{"compound": "decomposition of adsorbed CHCCH to adsorbed CHC and adsorbed CH on Hf/N-terminated HfN(100)", "method": "optB88-vdW//rev-vdW-DF2", "remark": "the same calculation in rev-vdW-DF2 missed its lab check; the saddle is mainly another motion than the bond's breaking", "activation energy from the adsorbed reactant [eV]": 2.29}
{"compound": "the reaction Al(CH3)2Cl* → Al(CH3)Cl* + CH3* on Al/Rh-terminated RhAl(110) precovered with 11.9 F per nm²", "system": "1.01 nm² cell", "method": "rev-vdW-DF2", "remark": "this method missed its lab check on clean surfaces' barriers; the surface itself rearranges; the layer rearranges into a higher form than its reference, and a lower one may exist; an adsorbed state may be short-lived; it may split as it lands; the layer has a lower arrangement that the search missed; the saddle has no imaginary mode on a rigid slab; may include a further rebuilding of the surface", "activation energy from the adsorbed reactant [eV]": 0.00}
{"compound": "iodine transfer from cyclo[CH(SiI₃)CHCHCHCH]* to the Ni/Si-terminated NiSi(010) surface (axes b < a < c), giving cyclo[CH(SiI₂)CHCHCHCH]* + I*", "method": "optB88-vdW//rev-vdW-DF2", "remark": "the same calculation in rev-vdW-DF2 missed its lab check", "activation energy from the adsorbed reactant [eV]": 0.38, "TS energy vs. gas-phase reactant [eV]": -2.13}
{"compound": "reaction O2* → 2 O* on Al/Cu-terminated η2-CuAl(001) (axes b < c < a)", "method": "rev-vdW-DF2", "remark": "this method missed its lab check; the saddle has no imaginary mode on a rigid slab; it probably has a faster way to split; the saddle is mainly another motion than the bond's breaking", "activation energy from the adsorbed reactant [eV]": 0.03, "TS energy vs. gas-phase reactant [eV]": -3.44}
{"compound": "the reaction CN* → C* + N* on Ir(100)", "method": "optB88-vdW//rev-vdW-DF2", "remark": "the same calculation in rev-vdW-DF2 missed its lab check", "activation energy from the adsorbed reactant [eV]": 1.50}
{"compound": "SiCl₄* scission to SiCl₃* + Cl* on Si-terminated PtSi (011) (axis convention b < a < c) precovered by 10.1 Pt nm⁻²", "system": "A = 1.58 nm²", "method": "rev-vdW-DF2", "remark": "this method missed its lab check on clean surfaces' barriers", "activation energy from the adsorbed reactant [eV]": 0.24, "TS energy vs. gas-phase reactant [eV]": -0.37}
{"compound": "the reaction Al(CH2CHCH2)I* → Al(CH2CHCH2)* + I* on Al-terminated Ni2Al3(10-11)", "method": "optB88-vdW//rev-vdW-DF2", "remark": "the same calculation in rev-vdW-DF2 missed its lab check", "activation energy from the adsorbed reactant [eV]": 0.15}
{"compound": "reaction Co(cyclo[CCHCHCHCH])(CO)2* → Co(CO)2* + cyclo[CCHCHCHCH]* on Co/Si-terminated CoSi2(110)", "method": "rev-vdW-DF2", "remark": "this method missed its lab check", "activation energy from the adsorbed reactant [eV]": 0.85}
{"compound": "the reaction Al(acac)* → Al* + acac* on Al/Ru-terminated RuAl(110)", "system": "acac: acetylacetonate", "method": "optB88-vdW//rev-vdW-DF2", "remark": "the same calculation in rev-vdW-DF2 missed its lab check; a much lower path may exist; DFT didn't follow the whole path", "activation energy from the adsorbed reactant [eV]": 1.33}
{"compound": "the reaction Cu(P(CH3)3)(acac)* → Cu(acac)* + P(CH3)3* on Al-terminated θ-CuAl2(001) precovered with 1.6 acac per nm²", "system": "1.83 nm² cell, acac: acetylacetonate", "method": "optB88-vdW//rev-vdW-DF2", "remark": "the same calculation in rev-vdW-DF2 missed its lab check on clean surfaces' barriers; the surface itself rearranges; an adsorbed state may be short-lived; it may split as it lands; the saddle has no imaginary mode on a rigid slab", "activation energy from the adsorbed reactant [eV]": 0.67}
{"compound": "reaction H2* → 2 H* on Al/Ir-terminated IrAl(110) precovered with 3.9 Al per nm²", "system": "A = 1.02 nm²", "method": "rev-vdW-DF2", "remark": "this method missed its lab check on clean surfaces' barriers", "activation energy from the adsorbed reactant [eV]": 1.16, "reverse barrier referenced to the products adsorbed separately [eV]": 2.33, "TS energy vs. gas-phase reactant [eV]": 1.09}
{"compound": "CH₃C(ads) → CH₃(ads) + C(ads) on tetragonal MoSi₂(110) with mixed Mo–Si termination", "method": "rev-vdW-DF2", "remark": "this method missed its lab check", "activation energy from the adsorbed reactant [eV]": 1.83}